Calculated properties

Crystal & System & Theory & Remark & Initial-state component of the W 4f7/2 binding energy shift with respect to W coordinated by 6 F atoms in gaseous WF6 [eV] \\
\hline
bare a-Al2O3 & W atom (in F5W; bonded to 5 F, and to 2 O of the surface) of reacted WF6 (split into F5W (on Al and O) and F (on Al)), surface concentration Γ = 0.90 nm⁻² & r²SCAN ΔSCF on r²SCAN+rVV10 geometries & not checked against measurements; one small patch, and a learned potential made the glass; other products may be lower; less sure for a transition metal in a compound & -0.34 \\